Simulation summary

formula & case & theory & Wiberg bond order of the Bi–NH3 bond & Wiberg index W_Bi–OH & Bi–O_w Wiberg bond index (min) & highest Wiberg bond index (WBI) between Bi and a coordinated water molecule \\
\hline
[Bi(NH3)(OH)(H2O)5]²⁺ in aqueous solution & distorted pentagonal bipyramidal, singlet & ωB97M-V/SMD//B3LYP-D4 with no outer waters & 0.42 & 0.71 & 0.08 & 0.25 \\